We ran r²SCAN on RbInGa2 (C2) and found that its calculated direct band gap is 0.56 eV.
When Cs2CrTiN4 (F-43m) is calculated with r²SCAN+rVV10, the magnetic moment per atom is 0.00 μB per atom.
When Li3CoMnO5 (C2/m) is calculated with r²SCAN, the ΔH_f is -2.04 eV/atom.
We ran r²SCAN on Zr2GaC (P63/mmc) and found that its magnetic moment per atom is 0.00 μB per atom.
We ran GGA-PBE on Ti3Mn6ZnAl2 (Immm) and found that its calculated bandgap energy is 0.00 eV.
When α-Cu(IO3)2 is calculated with r²SCAN+rVV10, the ΔH_f is -0.45 eV/atom. Measurements on Cu(IO3)2 (phase not stated) find a formation enthalpy of -0.4485 eV/atom (298 K).
When LiLa2VO6 (R-3) is calculated with r²SCAN, the magnetic moment per atom is 0.00 μB per atom.
When Li2CaGeO4 (I-4) is calculated with r²SCAN, the magnetic moment per atom is 0.00 μB per atom.